With PBEsol on r2SCAN+rVV10 geometries, we obtain for Be-doped rock-salt ZnO (4 Be replacing Zn in 16 formula units) (one special quasirandom structure, stress-free, space group P1, pseudo-cubic axes ordered a ≤ b ≤ c) (remark: this method missed its lab check; the rock-salt cell is probably only metastable; the rock-salt cell is far from its ideal form; functionals give different forms of the rock-salt cell) an ε∞ along a of 4.64, a high-frequency relative permittivity ε∞ in the b direction of 4.65 and an ε∞ (E ∥ c) of 4.66.
Calculations on a C atom (in C2H5; bonded to 3 H and C; 2.4 Å above the adsorbate-free surface's top heavy atom) of reacted AlEt3 (split into C2H5Al (on Ga and N) and 2 × C2H5 (on Ga)) on bare GaN(10-10) (coverage 1.01 per nm²) with HSE06 ΔSCF on r2SCAN+rVV10 geometries (remark: not checked against measurements; other products may be lower) yield a C 1s CLS (zero at C attached to 3 H and C in gas-phase AlEt3) of -0.90 eV.
With ωB97M-V//ωB97X-D3(BJ), we obtain for the homogeneous gas-phase protolytic reaction between Sn(CH3)2(NH2)2 and NH3 producing Sn(CH3)(NH2)3 and CH4 (remark: this method missed its lab check on activation energies) a ΔH‡ (298 K, singlet path, vs. separated reactants) of 154.9 kJ mol⁻¹.
Calculations on a gain peak (mostly the O-H stretch of weakly hydrogen-bonded OH bonded to Ge; the higher in wavenumber of 2 such) in the infrared difference spectrum (after less before, reacting groups only, field normal to the surface, 20 cm-1 line width) of the step O-H* + SiMe3(NMe2) → O-SiMe3* + HNMe2 on Ge(100)-(2×1), with one OH and one H on each dimer, and every OH on the same side of the row (1.3 nm² cell) with r2SCAN+rVV10 (remark: not checked against measurements; the product may have lower forms) yield an IR intensity gain per cell, expressed as a single line of equal peak height of 14 km/mol.